DFT-PBE gives LaGeGa (I-4m2) a formation energy of -0.7 eV/atom.
PW91 predicts that Mn2PtNi5 (Cmmm) (+2% uniaxial strain along [100]) has a density of states within about 0.2 eV of the Fermi level of 0.915 states/eV per atom, a spin polarisation near the Fermi level of 4.36 % and a largest spin moment on one atom of 3.350 μB.
rigid-ion Morse (force field) predicts that SnGeO4 (Pmn21) (+2% biaxial strain in the (010) plane) has an energy relative to the unstrained cell of 9.860 meV/atom and a mean in-plane stress, positive in tension of 7.262 GPa.
DFT-PBEsol predicts that Ni3PdInBi (P3m1) has a volume of 15 Å³/atom.
DFT-PBE gives Al2AsSb (R3m) (+2% biaxial strain in the (11-20) plane) a theoretical band gap of 0.2 eV.
HSEsol predicts that a 2D form of FeMgClBr3 has a largest spin moment on one atom of 3.615 μB.
AM05 predicts that Pt2PdNiSi4 (Pm) (at 12 GPa) has a density of states within about 0.2 eV of the Fermi level of 0.259 states/eV per atom.
PBE+D3(BJ) predicts that AuBiH2F2 (#160) (remark: doubtful) has a volume of 15 Å³/atom.
TPSS gives In4N3As (Pmm2) (at 5 GPa) a theoretical band gap of 0.0 eV.
DFT-PBEsol predicts that V2MgO6 (#12) (+0.8% uniaxial strain parallel to [100]) has a longest distance from Mg to its first shell of neighbours of 2.184 Å and a mean transverse strain of -0.053 %.
DFT-PBE gives ZrHfCa2O6 (#123) a mean electron effective mass of 0.50 m_e.
DFT-PBE predicts that SnCdO3 (#8) has a lattice constant a of 13.56 Å, a lattice constant b of 3.272 Å, a lattice constant c of 6.776 Å, a density of 6.976 g/cm³, a mean distance to the nearest neighbour of 2.119 Å and a β of the conventional cell of 117.9 °. In the lab, SnCdO3 (perovskite type, Pnma) shows a density of 7.615 g/cm³ (X-ray cell volume).
DFT-PBEsol gives ZnHgSTe (#160) (remark: doubtful: it includes the strain energy of another functional's geometry) a formation energy of -0.3 eV/atom.
DFT-PBE gives NiCo4Si10 (#12) a volume of 13 Å³/atom.
TPSS gives Si2CGe (#31) a density of states within about 0.2 eV of the Fermi level of 0.122 states/eV per atom.
PET-OMat-S (machine-learned potential) gives Pb2SbI (#156) a volume of 42 Å³/atom.